DFT results

compound  system  theory  remark  net Bader charge of the B normalized to interface area [e/nm²]
L1_2 Al3Sc(111)/B/L1_2 Al3Sc(111) junction with 8.1 B atoms/nm²  stack given from the bottom upwards, close-packed rows parallel, two leads in alignment  DFT-r2SCAN  an idealized interface; a lower structure may exist  -15.5